Calculated properties

HoGaO3 [Pnma]; HSE06 (remark: 4f levels left out); calculated band-gap energy: 5.81 eV
VTi2O5 [C2/c]; derived from Berry phases for the Born charges (r2SCAN+U); largest principal value of Z*(V): 1.49 e